Calculated properties

| compound | symmetry | functional | remark | result |
|---|---|---|---|---|
| Rb3Sm(BO3)2 | No. 164 | r2SCAN shifted to the HSE06 gap | 4f levels left out | onset of direct absorption at 1 per μm 5.49 eV; calculated onset above band gap 1.11 eV; onset of direct absorption at 10 per μm 6.79 eV; direct absorption at 589 nm 0.00 per μm; efficiency of an ideal solar cell 0.5 μm thick by direct absorption 0.0 % |
| Y4MgS2 | No. 63 | r2SCAN+rVV10 | - | nearest neighbours (Y–S) 2.70 Å; nearest neighbours (Y–Mg) 3.12 Å |
| SrZn2Bi2 | No. 139 | r2SCAN+rVV10 | - | wavelength (dip in reflectance) 660 nm; reflectance (dip in reflectance) 50 % |
| SbP2 | C2/m | r2SCAN+rVV10 | - | states at Fermi level with spin-orbit coupling 0.35 per eV per atom |
| ScNiAl2 | Cmcm | r²SCAN | - | reflectance (450 nm) 49 %; reflectance (550 nm) 54 %; reflectance (633 nm) 56 %; reflectance (650 nm) 57 % |
| Zr2Ta4Ga3C3 | No. 15 | r²SCAN | - | mean Bader charge (Zr) 1.62 e; mean Bader charge (Ta) 1.33 e; mean Bader charge (Ga) -0.82 e; mean Bader charge (C) -2.04 e |
| Ho4O4(BO3)Cl | No. 14 | HSE06 | 4f levels left out | calculated least direct gap 6.47 eV |
| ScCo6Ga5 | No. 65 | r²SCAN | - | formation energy -0.25 eV/atom |
| RbSnCl2F | P21/m | r2SCAN+rVV10 | - | field gradient Vzz (Rb) 1.19 ×10²¹ V/m²; field gradient's asymmetry (Rb) 0.92; quadrupole coupling size (Rb) 3.84 MHz; highest NQR line (Rb) 2.17 MHz; field gradient Vzz (Sn) -19.3 ×10²¹ V/m²; field gradient's asymmetry (Sn) 0.18 |
| AcAlWO6 | No. 163 | r²SCAN | - | electron density of states mass 1.4 m_e; effective density of conduction states at 300 K 4.3e+19 per cm³; distance to the next conduction band 0.03 eV; hole mass 1.4 m_e; hole density of states mass 1.3 m_e; effective density of valence states at 300 K 3.5e+19 per cm³ |
| Ca2Al2Sn2O9 | No. 60 | r²SCAN | - | mean Bader basin volume (Ca) 11.6 Å³; mean Bader basin volume (Al) 3.5 Å³; mean Bader basin volume (Sn) 10.2 Å³; mean Bader basin volume (O) 14.9 Å³ |
| Rb2TlNi3F12 | No. 166 | r2SCAN+U | - | volume 15.3 Å³/atom |